First-principles data

an isolated pair of neutral Zn and Ge atoms (lowest electronic state found, relative to the separate atoms) was studied in scalar-relativistic PBE0 (remark: not checked against measurements), where its interaction energy (2 Å apart) equals 0.059 eV and its interaction energy (2.2 Å apart) equals -0.653 eV.
an isolated neutral Zn–Pt atom pair (lowest-lying state found, measured from the free-atom dissociation limit) was studied in scalar-relativistic MP2 (remark: not checked against measurements), where its interaction energy (0.9 Å apart) equals 283.2 eV.
Within scalar-relativistic LDA, an isolated pair of neutral Mg and Ga atoms (lowest electronic state found, relative to the separate atoms) (remark: not checked against measurements) is found to have an interaction energy (1.8 Å apart) of 3.138 eV, an interaction energy (2 Å apart) of 1.067 eV, an interaction energy (2.2 Å apart) of -0.014 eV, an interaction energy (2.4 Å apart) of -0.529 eV and an interaction energy (2.6 Å apart) of -0.727 eV.
an isolated neutral Ge–Hf atom pair (lowest-lying state found, measured from the free-atom dissociation limit) was studied in scalar-relativistic LDA (remark: not checked against measurements), where its interaction energy (0.35 Å apart) equals 8016.9 eV, its interaction energy (0.4 Å apart) equals 5408.1 eV, its interaction energy (0.45 Å apart) equals 3784.3 eV, its interaction energy (0.5 Å apart) equals 2718.4 eV, its interaction energy (0.6 Å apart) equals 1448.5 eV and its interaction energy (0.7 Å apart) equals 791.1 eV.
an isolated pair of neutral Li and Lu atoms (lowest electronic state found, relative to the separate atoms) was studied in scalar-relativistic MP2 (remark: not checked against measurements), where its interaction energy (1.5 Å apart) equals 5.192 eV, its interaction energy (1.6 Å apart) equals 3.857 eV, its interaction energy (1.8 Å apart) equals 2.213 eV, its interaction energy (2 Å apart) equals 1.276 eV, its interaction energy (2.2 Å apart) equals 0.744 eV and its interaction energy (2.4 Å apart) equals 0.462 eV.
Within scalar-relativistic PBE0, an isolated neutral Pd–Hg atom pair (lowest-lying state found, measured from the free-atom dissociation limit) (remark: not checked against measurements) is found to have an interaction energy (1.5 Å apart) of 35.30 eV, an interaction energy (1.6 Å apart) of 22.64 eV, an interaction energy (1.8 Å apart) of 8.646 eV, an interaction energy (2 Å apart) of 2.674 eV, an interaction energy (2.2 Å apart) of 0.299 eV and an interaction energy (2.4 Å apart) of -0.514 eV.
Within scalar-relativistic MP2, an isolated neutral Cu–Re atom pair (lowest-lying state found, measured from the free-atom dissociation limit) (remark: not checked against measurements) is found to have an interaction energy (0.35 Å apart) of 7673.0 eV and an interaction energy (0.9 Å apart) of 250.8 eV.
an isolated pair of neutral Be and Nb atoms (lowest electronic state found, relative to the separate atoms) was studied in scalar-relativistic r²SCAN (remark: not checked against measurements), where its interaction energy (0.1 Å apart) equals 11191.3 eV, its interaction energy (0.125 Å apart) equals 7714.6 eV, its interaction energy (0.15 Å apart) equals 5574.0 eV, its interaction energy (0.2 Å apart) equals 3246.3 eV, its interaction energy (0.25 Å apart) equals 2107.3 eV and its interaction energy (0.3 Å apart) equals 1445.2 eV.
an isolated pair of neutral Y and Ir atoms (lowest electronic state found, relative to the separate atoms) was studied in scalar-relativistic MP2 (remark: not checked against measurements; lacks spin-orbit coupling, which matters here; far from CCSD(T), as second order isn't enough), where its interaction energy (1.5 Å apart) equals 12.57 eV, its interaction energy (1.6 Å apart) equals 3.984 eV, its interaction energy (1.8 Å apart) equals -4.411 eV and its interaction energy (2 Å apart) equals -6.923 eV.
an isolated pair of neutral Y and La atoms (lowest electronic state found, relative to the separate atoms) was studied in scalar-relativistic MP2 (remark: not checked against measurements), where its interaction energy (1.4 Å apart) equals 57.47 eV, its interaction energy (1.5 Å apart) equals 38.61 eV, its interaction energy (1.6 Å apart) equals 25.74 eV, its interaction energy (1.8 Å apart) equals 10.78 eV, its interaction energy (2 Å apart) equals 3.214 eV and its interaction energy (2.2 Å apart) equals -0.169 eV.
Within scalar-relativistic CCSD(T), an isolated neutral Na–Bi atom pair (lowest-lying state found, measured from the free-atom dissociation limit) (remark: not checked against measurements; less sure, as one determinant describes the pair poorly) is found to have an interaction energy (0.8 Å apart) of 298.5 eV.
Within scalar-relativistic PBE0, an isolated pair of neutral He and Rh atoms (lowest electronic state found, relative to the separate atoms) (remark: not checked against measurements) is found to have an interaction energy (2.2 Å apart) of 0.218 eV, an interaction energy (2.4 Å apart) of 0.140 eV, an interaction energy (2.6 Å apart) of 0.088 eV and an interaction energy (2.8 Å apart) of 0.054 eV.